Computed values

With DFT-PBEsol, we obtain for the Hf site occupied by Nb in a stack of amorphous HfO2 between two TiN(001) contacts (2.1 Å from the electrode's outer plane at interface 1, at a site bonded to 1 N + 5 O, 8.6×10¹³ per cm²) (remark: one site in one model) a number of electrons transferred from the defect to the electrode (Bader) of -0.25 and a Bader charge of the Nb atom of 2.08 e. Calculations on Co substituting for Ni at the coincidence interface of NiAl(110) with O-terminated α-quartz SiO2(0001) (one solute atom per 1.74 nm², matched at 15:8 surface cells, rotated by 30°, SiO2 strained by 2.9% and 0.8%) with DFT-r2SCAN (remark: not checked against measurements; an idealized interface, with no sites tried inside the SiO2; the partner has distorted; the conductor would break within itself first; the fracture surfaces are metastable; the bare oxygen-rich face may have a lower form) yield a free-surface segregation energy from a substitutional site in bulk NiAl (negative if bound), solute on the NiAl fracture surface of -0.01 eV. With optB88-vdW//rev-vdW-DF2, we obtain for the elementary step RhCl(CO)2* → Rh(CO)2* + Cl* on CH3-covered Rh(211) with 7.5 preadsorbed CH3 per nm² (1.07 nm² cell) (remark: the same calculation in rev-vdW-DF2 missed its lab check on clean surfaces' barriers; the barrier may be too high, as the path starts above the reactants' lowest state; the saddle has no imaginary mode on a rigid slab) an E_a,app (from the gas-phase reactant) of -1.53 eV. Calculations on the Si_La–V_O complex in hexagonal lanthanum oxide (charge 0, spin 1/2, on the O site with 4 La at a mean 2.39 Å, about Cs symmetry, nucleus: O with 4 La at 2.36 to 2.41 Å, 4.66 Å from the atom with the most spin) with PBEsol on HSE06 geometries (remark: this charge is never the stable one) yield a ¹⁷O A_iso of -0.79 MHz, an anisotropic ¹⁷O hyperfine coupling constant b (A∥ = a + 2b) of -1.68 MHz and a N↑ − N↓ in the atom's Voronoi cell of 0.029 electrons. Calculations on a Ga atom (bonded to 4 O; 3.23 Å from the defect) at an O vacancy holding one H (charge -1; as H on metal; the missing O was bonded to 1 In and 2 Ga; nearest metals Ga at 1.4 Å, Ga at 1.6 Å, In at 2.4 Å, Ga at 2.9 Å and Ga at 3.4 Å) in non-crystalline In-Ga oxide of metal composition In:Ga = 1:5 with HSE06 on r2SCAN geometries (remark: such values missed their lab check; a learned potential made the glass; metals trap two of the electrons, and in HSE06 such forms are almost never as stable as charge +1) yield a ⁷¹Ga quadrupolar coupling constant C_Q of -14.7 MHz. With r2SCAN molecular dynamics, we obtain for the recoil ejection of Si(OH) from the surface of Si0.5Ge0.5(100) with Si–OH and Ge–H on each dimer, the two orientations alternating along the row (kick along the outward normal to the group Si(OH) as a whole, which has 2 Si-Si and 1 Si-Ge bonds to the surface and whose Si lies 2.18 Å below the highest atom, 1.22 nm² cell at 0 K, one trajectory after a recoil of 8.413 eV) a z(103.29 fs) − z(0) for Si(OH) of 3.51 Å and a z(130.29 fs) − z(0) for Si(OH) of 4.00 Å. Calculations on the band of the antisymmetric Si-N stretch of N bonded to Hf and two Si (one mode per cell) at the reacting site after the step N-H* + N-HfCl3* → (N)2HfCl2* + HCl (earlier: HfCl4 binds at N-H and loses Cl as HCl) on β-Si3N4(0001) with 6.0 NH2/nm² and 6.0 NH/nm² (1.5 nm² cell) with DFT-PBEsol (remark: such values missed their lab check in r2SCAN+rVV10; another conformer than in r2SCAN+rVV10; the product may have lower forms) yield a harmonic vibrational frequency of 1090 1/cm. With HSE06 on r2SCAN geometries, we obtain for the Al primary knock-on atom (PKA) in aluminum fluoride (α-AlF3 structure, bonded to 6 F, 176-atom cell at 0 K, kicked about 3° off [0001], 52° from pointing at a bonded neighbour, on a line that passes 1.4 Å from the F atom 1.1 Å ahead, one trajectory after a recoil of 9.09 eV) (remark: not checked against measurements) a stored energy E_stored of the displacement damage after structural relaxation of 5.42 eV. With DFT-r2SCAN, we obtain for an O atom (bonded to 1 In and 2 Ga at 1.83 to 2.14 Å) in non-crystalline In-Ga oxide of metal composition In:Ga = 1:1 (defect-free, quenched sample 5) (remark: such values missed their lab check; a learned potential made the glass) a C_Q (e²qQ/h) of ¹⁷O of 5.46 MHz and an asymmetry η_Q of the quadrupole coupling tensor of 0.72. Calculations on Mg on Si's site next to a vacancy of C in 4H-SiC (P63mc) (4H polytype, charge 0, Cs symmetry, local vibrational mode: the highest of 3, mostly of atoms other than the defect's Mg, in a phonon gap) with RPBE at r2SCAN's lattice (remark: its lab check passed, but had no case like this) yield a harmonic frequency of 688 1/cm. Calculations on oxygen interstitial (O_i) in amorphous Ga-Zn oxide with Ga:Zn = 1:2 (at a site where it rests at charge 0 as a peroxide ion, with O bonded to Zn at 1.97 Å, Zn at 2.04 Å, Zn at 2.20 Å, and O bonded to Zn at 2.01 Å, Ga at 2.20 Å, Zn at 2.50 Å) with DFT-r2SCAN (remark: a learned potential made the glass; not checked against measurements, and a related check on crystals missed; one site in one model) yield a (0/−2) defect level above the top of the valence band of 0.67 eV. With r2SCAN+rVV10, we obtain for a wurtzite Al0.67Sc0.33N(0001) film sandwiched between two Pt(111) electrodes under short-circuit boundary conditions (8 cation planes thick, ordered alloy with zigzag chains of the rarer cation, fcc Pt strained to fit the film, abrupt single-domain model, polarized from bottom to top, with one added N atom in the layer of cation plane 6 from the bottom, one per 55 Å², neutral cell, planes counted from the interface that the polarization points away from) (remark: not checked against measurements) a mean Bader charge per cation in cation plane 7 of 2.23 e and a mean Bader charge per cation in cation plane 8 of 2.19 e. Calculations on a surface Al atom (bonded to 4 O and F, and to O of the adsorbate; 1.8 Å below the adsorbate-free surface's top heavy atom) beside intact adsorbed H2O2 on amorphous Al2O3 surface at a coverage of 7.2 F atoms per nm² (coverage 0.90 per nm²) with r2SCAN on r2SCAN+rVV10 geometries (remark: one small patch, and a learned potential made the glass; the surface is metastable, as it has a lower form; a bond of the surface opens) yield a ground-state q_Bader(Al) of 2.53 e and a Bader charge of Al with the core hole (hole charge included) of 2.99 e. Calculations on P(CH3)3 adsorbate on Al/Cu-terminated η2-CuAl(001) slab (axes b < c < a) with r2SCAN+rVV10//rev-vdW-DF2 (remark: the same calculation in rev-vdW-DF2 missed its lab check) yield an adsorption energy (negative values indicate binding) of -1.52 eV and a formation energy referenced to gas-phase CH4, PH3 and H2 of -0.02 eV. Calculations on Ar diffusion along the coincident-site Ru(0001)/TiN(111) heterointerface (Ti-terminated TiN) (matched at 16:13 surface cells, rotated by 13.9°, TiN strained by 0.3% and 0.3%) with DFT-r2SCAN (remark: this method missed its lab check; an idealized interface) yield an E_a along [2-1-10], with any defect formation energy included of 3.30 eV, an E_a along [01-10], with any defect formation energy included of 3.30 eV, an activation energy in the easiest direction minus the bulk value of -0.41 eV and a Q_gb − Q_v + E_seg (minimum over directions, E_seg < 0 for segregation) of -2.28 eV. With RPBE//rev-vdW-DF2, we obtain for CpAl(CH3CH(CH2)CH3)(ads) → Al(CH3CH(CH2)CH3)(ads) + Cp(ads) on the Al/Ru-terminated (110) surface of RuAl (remark: an adsorbate's ring lies on the surface, and has nearly left its metal) a forward barrier E_a,fwd, referenced to the adsorbed reactant of 0.07 eV.